formula, space group, case, functional, remark, electron affinity χ [eV]
AlBN2, "Pc, #7", "(010) face, thickness t = 5.6 Å", r²SCAN, -, 2.05
Si2CSn, "Fmm2, #42", "(100) face, thickness t = 12.8 Å", HSE, -, 3.85
calcium tin telluride Ca2SnTe3, "P-3m1, #164", "(11-20) face, thickness t = 6.7 Å", GGA-PBEsol, -, 3.71
tungsten molybdenum sulfide WMoS4, "Cmm2, #35", "isolated sheet, number of layers: 4", r²SCAN+rVV10, -, 4.30
Pb7S5Se2, "P-1, #2", "(100) face, thickness t = 8.2 Å", HISS, -, 3.42
Ag2SiSe3, "P21/c, #14", "(010) face, thickness t = 3.4 Å", GGA-PBEsol, -, 3.69
KCaClBr2, "Cmcm, #63", "(100) face, thickness t = 8.4 Å", HSE, -, 2.06
cesium strontium zinc selenide Cs2SrZn2Se4, "C2/m, #12", "(110) face, thickness t = 12.2 Å", HSE, -, 2.53
silver gold aluminum oxide AgAuAl2O4, "P-6m2, #187", "(11-20) face, thickness t = 4.3 Å", r²SCAN, -, 3.64
AlB2PAs2, "Imm2, #44", "(100) face, thickness t = 5.3 Å", HSE12s, -, 5.60
cesium lithium iridium bromide Cs2LiIrBr6, "P-3m1, #164", "(11-20) face, thickness t = 7.4 Å", TASK, -, 2.80
titanium rhodium arsenide TiRhAs, "F-43m, #216", "(110) face, thickness t = 8.2 Å", GGA-PBEsol, -, 4.09
Sn5SSe4, "I4/mmm, #139", "(001) face, thickness t = 14.8 Å", HSE, -, 3.76
BiSeBr, "P63mc, #186", "isolated sheet, number of layers: 2", HSE12, doubtful, 5.09
PtSSe, "C2/m, #12", "isolated sheet, number of layers: 2", r²SCAN+D3(BJ), -, 4.70
barium zinc phosphide BaZnP, "C2/m, #12", "(010) face, thickness t = 12.5 Å", HSE, doubtful: this k-mesh is coarse for a metal, 2.34
hafnium tungsten oxide HfWO4, "I41md, #109", "(110) face, thickness t = 7.2 Å", r²SCAN, -, 3.93
gallium aluminum phosphide GaAlP2, "R-3m, #166", "(11-20) face, thickness t = 9.6 Å", HSE, -, 4.08
potassium sodium chromium hydride K2NaCrH6, "Fm-3m, #225", "(110) face, thickness t = 11.4 Å", HSE, -, 1.93
Pb4SnSSe4, I4/m, "(100) surface, 14.3 Å film", EV93, -, 3.25
strontium lanthanum gallium oxide SrLaGaO4, "I4mm, #107", "(100) face, thickness t = 7.7 Å", HSE12, -, 1.30
LuOBr, R-3m, "sheet, 1 layer", HSE06+D3, -, 2.82
AcFBrI, -, "S substituting for F in a sheet, 1 in 9", SOGGA, -, 5.70
Pb2SnSTe2, "P3m1, #156", "(11-20) face, thickness t = 11.0 Å", r²SCAN+rVV10+SOC, -, 4.06
ZnTeMoO6, "P21212, #18", "isolated sheet, number of layers: 1", r²SCAN+D3(BJ), -, 4.75
magnesium silver phosphide MgAgP, "F-43m, #216", "(110) face, thickness t = 10.7 Å", TASK, -, 2.86
AgTlS, Pnma, "(010) surface, 8.7 Å film", HSE, -, 3.52
InGa2As2Sb, Cm, "(010) surface, 4.2 Å film", optPBE-vdW, -, 3.88
RhAsP, "P21, #4", "(100) face, thickness t = 16.2 Å", HSE12, -, 5.19
calcium oxide CaO2, "Pna21, #33", "(010) face, thickness t = 3.6 Å", N12-SX, -, 1.50
Cs2PdTe2, Immm, "(010) surface, 16.4 Å film", mTASK, -, 2.51
silver cadmium indium sulfide AgCdInS3, "Cm, #8", "(010) face, thickness t = 4.1 Å", LDA, -, 4.21